First-principles data

Ba$_2$HfTaO$_6$ (barium hafnium tantalum oxide) (P4/mmm), +2% (110) biaxial strain, out-of-plane dimension fixed by BEEF-vdW -> density of states within about 0.2 eV of the Fermi level 0.276 states/eV per atom, energy relative to the unstrained cell 12.81 meV/atom, mean in-plane stress, positive in tension 7.026 GPa
WO3 (Pbcn) by WC -> computed band gap 1.43 eV [observed: WO3 (phase not stated): band gap 2.6 eV (direct)]
MgPbHg6Se8 (Pm), on the lattice of CdPbHg6Se8 by DFT (PBEsol) -> median energy of the optical transitions 3.116 eV
CdHgZnTe$_3$ (cadmium mercury zinc telluride) (P3m1) by WC (remark: doubtful: the gap is so narrow that the bands may be crossed or inverted) -> computed smallest direct gap 0.086 eV
Al$_3$Ga$_3$N$_2$P$_4$ (P3m1), -3.6% (11$\bar{2}$0) biaxial strain, out-of-plane dimension fixed by PBEsol+D3(BJ)-ATM -> energy relative to the unstrained cell 38.81 meV/atom, mean in-plane stress, positive in tension -11.31 GPa
Mn$_4$CdGaC$_2$ (manganese cadmium gallium carbide) (P$\bar{6}$m2) by BEEF-vdW -> volume 12.1 Å³ per atom
ε-OTi, -1.5% (0001) biaxial strain by hybrid DFT (HSE06) -> density of states within about 0.2 eV of the Fermi level 0.044 states/eV per atom, energy relative to the unstrained cell 6.493 meV/atom, mean in-plane stress, positive in tension -6.976 GPa
Pb$_2$SSn$_2$Te$_3$ (Pmmm) by HSEsol -> computed band gap 0.00 eV
LaRuGe$_2$ (lanthanum ruthenium germanide) (P2$_1$/m) by MACE-MPA-0 (machine-learned potential) -> volume 20.9 Å³ per atom
La$_4$N$_2$O$_3$ (C2/m), +1.6% (001) biaxial strain by DFT (PBEsol) -> volume 19.1 Å³ per atom
BeGe$_2$P$_4$Sn (I$\bar{4}$) by DFT (r2SCAN) -> volume 20.7 Å³ per atom
Hf-Ti-Mn-Ir compound Hf$_2$Ti$_2$Mn$_3$Ir (Pmmm), -0.8% (100) biaxial strain by MACE-MPA-0 (machine-learned potential) -> volume 14.9 Å³ per atom
NpNi$_2$Si$_2$ (neptunium nickel silicide) (I4/mmm), +1.5% (110) biaxial strain by hybrid DFT (HSE06) (remark: doubtful: the average over energy may be far from the value at the Fermi level itself, and can even change the other way) -> density of states within about 0.4 eV of the Fermi level 0.500 states/eV per atom
HgPb$_2$S$_2$Te (Cm) by DFT (r2SCAN) -> lowest optical phonon at the zone centre (negative if imaginary) 30.05 cm⁻¹
Ni5PdSi3 (Amm2) by OFR2 -> density of states within about 0.2 eV of the Fermi level 0.296 states/eV per atom
C$_{26}$H$_{10}$F$_2$N$_4$S$_2$ (P$\bar{1}$), pressurized to 3 GPa by HSE06+D3 -> longest distance from H to its first shell of neighbours 1.081 Å, change in volume -14.40 %
AsIn$_3$PSb (Pm), +2% (001) biaxial strain, out-of-plane dimension fixed by mBJ (remark: doubtful: the gap is so narrow that the bands may be crossed or inverted) -> computed smallest direct gap 0.109 eV
MnNi5Cu2 (I4/mmm), at 12 GPa by DFT (PBEsol) -> lattice constant a 3.462 Å, lattice constant c 13.62 Å, density 9.673 g/cm³, mean distance to the nearest neighbour 2.418 Å, shortest distance from Ni to its first shell of neighbours 2.410 Å, longest distance from Ni to its first shell of neighbours 2.451 Å
Al$_4$CO$_4$ (Cmc2$_1$), -1% (001) biaxial strain by LAK (remark: doubtful) -> hole mass (harmonic mean over directions) 5.265 m_e
CuScTe$_2$ (copper scandium telluride) (I$\bar{4}$2d) by HSEsol -> computed band gap 1.86 eV
BaFeO$_6$ScSr (F$\bar{4}$3m), constrained to the BaSrScTiO$_6$ lattice by DFT (r2SCAN) -> Poisson's ratio (Hill average) 0.239, longitudinal speed of sound in a polycrystal 6.364 km/s, transverse speed of sound in a polycrystal 3.725 km/s, elastic Debye temperature 519.8 K
Fe-Co-Pt compound Fe$_2$Co$_7$Pt$_3$ (Cm), constrained to the Fe$_2$Co$_7$Ni$_3$ lattice by hybrid DFT (HSE06) -> net magnetic moment 1.67 μB per atom
Ne (Im$\bar{3}$m) by rVV10 (remark: doubtful: two programs disagree under rVV10) -> volume 18.2 Å³ per atom
Ba$_2$CdO$_6$Se (Fm$\bar{3}$m) by BEEF-vdW -> formation energy -1.75 eV per atom